Computed values

formula  case  method  remark  Ru 3d5/2 core-level binding energy relative to EF (calibrated against one experimental peak) [eV]  XPS chemical shift of Ru 3d5/2 from the substrate component [eV]  initial-state contribution to the substrate-referenced ruthenium 3d5/2 binding-energy shift [eV]  final-state component of the Ru 3d5/2 CLS (referenced to the substrate line) [eV]
uncovered (0001) face of ruthenium  surface Ru atom (bonded to H and 9 Ru, and to C of the adsorbate; level with the adsorbate-free surface's top heavy atom) beside intact adsorbed Ru(EtCp)2, at a coverage of 0.99/nm²  r²SCAN ΔSCF on r²SCAN+rVV10 geometries  its lab check passed, but had no case like this; at best metastable, as a reacted form is lower  279.72  -0.28  -0.24  -0.04